First-principles data

r2SCAN's harmonic phonons, and in part a learned potential's expansion of a structure that it relaxed and DFT didn't gives fluorite-type PbF₂ a zero-point shift of the gap, with r2SCAN's phonons of -831 meV, a shift of the gap at 300 K from the static crystal's, with r2SCAN's phonons of -1240 meV and a change of the gap with temperature near 300 K, with r2SCAN's phonons of -2.392 meV/K.